{"formula": "As2 K6 Pt1", "sg": "No. 166", "xc": "r2SCAN+rVV10", "n(As 4p) per atom summed over filled states": 4.6, "band center ε_4p − EF of occupied As states [eV]": -1.69}
{"formula": "C12H11CdN9O3", "sg": "No. 5", "xc": "HSE", "calculated E_gap [eV]": 3.86}
{"formula": "Y3Mn4Ge4", "sg": "Immm", "xc": "r²SCAN", "average volume per atom [Å³ per atom]": 18.9}
{"formula": "Br9 Ca1 Mn2 Rb3", "sg": "No. 164", "xc": "r2SCAN+U+rVV10", "average volume per atom [Å³ per atom]": 31.9}